DFT results

[r²SCAN] triclinic RhGeF6 [P-1]: stiffness matrix element C24 = -13.8 GPa, stiffness matrix element C25 = 13.8 GPa, stiffness matrix element C26 = -2.3 GPa, stiffness matrix element C34 = 13.8 GPa, stiffness matrix element C35 = -7.4 GPa, stiffness matrix element C36 = -3.3 GPa
[r²SCAN] trigonal V2W7 intermetallic [P-3m1]: stiffness matrix element C11 = 462 GPa, stiffness matrix element C12 = 203 GPa, stiffness matrix element C13 = 214 GPa, stiffness matrix element C33 = 450 GPa, stiffness matrix element C44 = 143 GPa, stiffness matrix element C14 = -19.9 GPa
[r²SCAN] orthorhombic MgPd4Pt intermetallic [Cmmm]: stiffness matrix element C44 = 88.4 GPa, stiffness matrix element C55 = 73.4 GPa, stiffness matrix element C66 = 83.1 GPa
[r²SCAN] rhombohedral LaMnNi2 intermetallic [R-3m]: stiffness matrix element C11 = 149 GPa, stiffness matrix element C12 = 48.3 GPa, stiffness matrix element C13 = 55.9 GPa, stiffness matrix element C33 = 124 GPa, stiffness matrix element C44 = 20.2 GPa, stiffness matrix element C14 = -3.3 GPa
[r²SCAN] rhombohedral scandium zirconium nitride (Sc2ZrN2) [R-3m]: stiffness matrix element C11 = 325 GPa, stiffness matrix element C12 = 75.4 GPa, stiffness matrix element C13 = 50.4 GPa, stiffness matrix element C33 = 253 GPa, stiffness matrix element C44 = 21.9 GPa, stiffness matrix element C14 = -9.4 GPa
[r2SCAN+rVV10] triclinic TlRe3S4Cl2 [P-1]: stiffness matrix element C45 = 1.4 GPa, stiffness matrix element C46 = 0.3 GPa, stiffness matrix element C56 = -1.2 GPa
[r²SCAN] cubic PtSbAs [P213]: stiffness matrix element C11 = 279 GPa, stiffness matrix element C12 = 59.2 GPa, stiffness matrix element C44 = 67.6 GPa
[r²SCAN] tetragonal ytterbium copper silicide (YbCu2Si2) [I4/mmm]: stiffness matrix element C11 = 203 GPa, stiffness matrix element C12 = 37.3 GPa, stiffness matrix element C13 = 79.3 GPa, stiffness matrix element C33 = 204 GPa, stiffness matrix element C44 = 77.1 GPa, stiffness matrix element C66 = 55.0 GPa
[r²SCAN] tetragonal nickel aluminum antimonide (Ni6AlSb) [P4/mmm]: stiffness matrix element C11 = 285 GPa, stiffness matrix element C12 = 157 GPa, stiffness matrix element C13 = 151 GPa, stiffness matrix element C33 = 275 GPa, stiffness matrix element C44 = 119 GPa, stiffness matrix element C66 = 117 GPa
[r2SCAN+U] SrCo2Fe(PO4)3 [Imma]: stiffness matrix element C11 = 224 GPa, stiffness matrix element C12 = 79.0 GPa, stiffness matrix element C13 = 71.8 GPa, stiffness matrix element C22 = 208 GPa, stiffness matrix element C23 = 64.4 GPa, stiffness matrix element C33 = 197 GPa
[r²SCAN] tetragonal ZrPd12In3 intermetallic [P4/mmm]: stiffness matrix element C11 = 202 GPa, stiffness matrix element C12 = 150 GPa, stiffness matrix element C13 = 145 GPa, stiffness matrix element C33 = 198 GPa, stiffness matrix element C44 = 79.7 GPa, stiffness matrix element C66 = 79.2 GPa
[r²SCAN] tetragonal Bi2O2S [I4/mmm] (remark: elastically unstable): stiffness matrix element C11 = 177 GPa, stiffness matrix element C12 = 79.9 GPa, stiffness matrix element C13 = 45.0 GPa, stiffness matrix element C33 = 146 GPa, stiffness matrix element C44 = -8.3 GPa, stiffness matrix element C66 = 66.2 GPa
[r²SCAN] trigonal YRhTeO6 [P-31c]: stiffness matrix element C11 = 300 GPa, stiffness matrix element C12 = 148 GPa, stiffness matrix element C13 = 114 GPa, stiffness matrix element C33 = 185 GPa, stiffness matrix element C44 = 85.4 GPa, stiffness matrix element C15 = 14.9 GPa
[r2SCAN+rVV10] monoclinic C10H8CoN2S2 [C2/c]: stiffness matrix element C44 = 4.5 GPa, stiffness matrix element C55 = 4.1 GPa, stiffness matrix element C66 = 27.9 GPa, stiffness matrix element C15 = 3.2 GPa, stiffness matrix element C25 = 2.8 GPa, stiffness matrix element C35 = 2.3 GPa
[r²SCAN] tetragonal YCuSn2 intermetallic [P4/nmm]: stiffness matrix element C11 = 133 GPa, stiffness matrix element C12 = 53.8 GPa, stiffness matrix element C13 = 45.5 GPa, stiffness matrix element C33 = 91.5 GPa, stiffness matrix element C44 = 34.3 GPa, stiffness matrix element C66 = 52.4 GPa
[r²SCAN] Ag2GaSbS4 [Pmn21]: stiffness matrix element C11 = 125 GPa, stiffness matrix element C12 = 34.9 GPa, stiffness matrix element C13 = 35.5 GPa, stiffness matrix element C22 = 57.9 GPa, stiffness matrix element C23 = 24.8 GPa, stiffness matrix element C33 = 79.9 GPa
[r2SCAN+rVV10] C9H7N5 [P-1]: stiffness matrix element C44 = 6.2 GPa, stiffness matrix element C55 = 7.8 GPa, stiffness matrix element C66 = 6.4 GPa, stiffness matrix element C14 = 0.2 GPa, stiffness matrix element C15 = 1.8 GPa, stiffness matrix element C16 = -1.1 GPa
[r2SCAN+rVV10] monoclinic AsOF [P21]: stiffness matrix element C46 = -5.2 GPa
[r²SCAN] La5Si2As [I4/mcm]: stiffness matrix element C11 = 116 GPa, stiffness matrix element C12 = 34.2 GPa, stiffness matrix element C13 = 35.3 GPa, stiffness matrix element C33 = 66.9 GPa, stiffness matrix element C44 = 23.2 GPa, stiffness matrix element C66 = 28.8 GPa
[r²SCAN] hexagonal HfAu6Zn6 intermetallic [P6/mmm]: stiffness matrix element C11 = 168 GPa, stiffness matrix element C12 = 80.0 GPa, stiffness matrix element C13 = 89.4 GPa, stiffness matrix element C33 = 236 GPa, stiffness matrix element C44 = 26.8 GPa
[r²SCAN] orthorhombic dysprosium nickel germanide (DyNiGe2) [Cmcm]: stiffness matrix element C44 = 64.0 GPa, stiffness matrix element C55 = 51.6 GPa, stiffness matrix element C66 = 49.3 GPa
[r2SCAN+rVV10] triclinic C10H5FO3 [P-1]: stiffness matrix element C44 = 7.3 GPa, stiffness matrix element C55 = 8.7 GPa, stiffness matrix element C66 = 14.3 GPa, stiffness matrix element C14 = 0.4 GPa, stiffness matrix element C15 = 3.4 GPa, stiffness matrix element C16 = -9.5 GPa
[r2SCAN+U+rVV10] MnBr2 [P-3m1]: stiffness matrix element C11 = 60.6 GPa, stiffness matrix element C12 = 19.2 GPa, stiffness matrix element C13 = 9.1 GPa, stiffness matrix element C33 = 25.2 GPa, stiffness matrix element C44 = 6.2 GPa, stiffness matrix element C14 = -1.8 GPa
[r2SCAN+U] orthorhombic magnesium zinc vanadium oxide (Mg14ZnVO16) [Pmmm]: stiffness matrix element C44 = 144 GPa, stiffness matrix element C55 = 144 GPa, stiffness matrix element C66 = 144 GPa
[r2SCAN+rVV10] SrZnBiSb [I4/mmm]: stiffness matrix element C11 = 88.3 GPa, stiffness matrix element C12 = 41.2 GPa, stiffness matrix element C13 = 22.5 GPa, stiffness matrix element C33 = 52.8 GPa, stiffness matrix element C44 = 22.1 GPa, stiffness matrix element C66 = 39.4 GPa
[r²SCAN] orthorhombic strontium calcium hafnium oxide (SrCaHf2O6) [Imm2]: stiffness matrix element C44 = 86.8 GPa, stiffness matrix element C55 = 75.5 GPa, stiffness matrix element C66 = 87.3 GPa
[r²SCAN] monoclinic strontium vanadium fluoride (SrVF7) [P21/m]: stiffness matrix element C46 = -2.5 GPa
[r2SCAN+rVV10] monoclinic C13H17BrO3 [P21] (remark: elastically unstable): stiffness matrix element C44 = 0.9 GPa, stiffness matrix element C55 = 9.0 GPa, stiffness matrix element C66 = 3.4 GPa, stiffness matrix element C15 = -0.8 GPa, stiffness matrix element C25 = -0.4 GPa, stiffness matrix element C35 = -6.3 GPa
[r²SCAN] Sr3In2O5F2 [I4/mmm]: stiffness matrix element C11 = 162 GPa, stiffness matrix element C12 = 111 GPa, stiffness matrix element C13 = 73.1 GPa, stiffness matrix element C33 = 160 GPa, stiffness matrix element C44 = 27.4 GPa, stiffness matrix element C66 = 57.6 GPa
[r²SCAN] EuAl3(BO3)4 [C2]: stiffness matrix element C44 = 18.0 GPa, stiffness matrix element C55 = 114 GPa, stiffness matrix element C66 = 117 GPa, stiffness matrix element C15 = -34.4 GPa, stiffness matrix element C25 = -64.0 GPa, stiffness matrix element C35 = -35.4 GPa
[r²SCAN] Co3Rh2Pt2 [C2/m]: stiffness matrix element C46 = -12.7 GPa
[r²SCAN] EuDyCuS3 [Pnma]: stiffness matrix element C11 = 117 GPa, stiffness matrix element C12 = 27.2 GPa, stiffness matrix element C13 = 36.4 GPa, stiffness matrix element C22 = 146 GPa, stiffness matrix element C23 = 38.9 GPa, stiffness matrix element C33 = 90.9 GPa